With r2SCAN+rVV10, we obtain for initially bare rutile GeO2(110), after replacing 8.4 O per nm² by S (1.07 nm² cell) (remark: a rebuilt layer, which a real surface needn't reach; sensitive to the slab's thickness) a mean Bader charge on the unmodified surface, lifted Ge bonded to 3 added S of 2.56 e and a mean Bader charge of lifted surface Ge bonded to 3 S from the added atoms, after modification of 1.26 e.

With TASK on r2SCAN geometries, we obtain for GaAlAs2 (P-4m2) with Be on 12.5% of the Ga sites (1.4×10²¹ cm⁻³) (ordered alloy, periodic array of neutral dopants, at the undoped r2SCAN lattice, no spin-orbit coupling) (remark: not checked against measurements) an E_F depth below E_V (undoped host in the RBA, same hole density p) of 0.296 eV and a DOS at the Fermi level in the rigid-band approximation (undoped host, same hole density) of 7.4e+21 per eV per cm³.

With r2SCAN+rVV10, we obtain for the reaction HfH* + 3 F* → Hf vacancy + HfHF3(g) at a top Hf atom (originally bonded to 6 F) on HfF4(-111) (1.78 nm² cell) (remark: not checked against measurements) a desorption energy (E_des) of the etch product of 3.00 eV.

With r2SCAN+rVV10 with HSE06 band edges, we obtain for interstitial Pt in wurtzite CdS in P63mc (remark: a lower state may be missing; spin-orbit coupling matters here, and is left out; less sure for a partly filled d or f shell) a (+/2+) level relative to the valence band maximum of 0.51 eV, a (+/2+) level's depth below the conduction band minimum of 1.72 eV, a (0/+) level relative to the valence band maximum of 0.86 eV and a (0/+) level's depth below the conduction band minimum of 1.36 eV.

With r2SCAN on HSE06 geometries, we obtain for the Cd(Ga)–Zn(Ga) pair in zinc-blende GaP in F-43m, cubic (charge -1, spin 1/2, about Cs symmetry, nucleus: P with 2 Ga at 2.31 Å, 1 Zn at 2.36 Å and 1 Cd at 2.55 Å, with the most spin) (remark: the isotropic part lacks core polarization) an isotropic ³¹P hyperfine coupling constant of 95.5 MHz and an axial hyperfine parameter b of phosphorus-31 (with A∥ = a + 2b) of 96.2 MHz.

With DFT-HSE06, we obtain for the C(Si)–F(C) pair in 4H-SiC (Si on h and C on k, m = 0 μB at charge +3, m = 1 μB at charge +2, q = +3 in a metastable configuration) a (2+/3+) level relative to the valence band maximum of 0.88 eV and a (2+/3+) level's depth below the conduction band minimum of 2.26 eV.

With LC-ωPBE-D3(BJ)/SMD//B3LYP-D4, we obtain for the reaction Si(OH)3(OS(O)2(OH)) + H2O2 → H2SO4 + Si(OH)3(OOH) in aqueous solution (non-ionized species at 1 mol·L⁻¹ in pure water, solvent not modeled explicitly) (remark: checked against only a few measurements) a Δ_rG(25 °C) of 13.2 kJ/mol.

With rev-vdW-DF2, we obtain for the band of the O-H stretch of OH bonded to Si (one mode per cell) at the reacting site before the step O-SiMe3* + AlMe2(OiPr) → O-AlMe(OiPr)* + SiMe4 (earlier: SiMe3(NMe2) binds at O-H and loses NMe2 as HNMe2) on hydroxylated (101) face of α-cristobalite SiO2 with 4.9 OH nm⁻² present as single silanols (cell area 1.6 nm²) (remark: not checked against measurements) an IR band intensity per simulation cell (electric field along the surface normal) of 27 km/mol.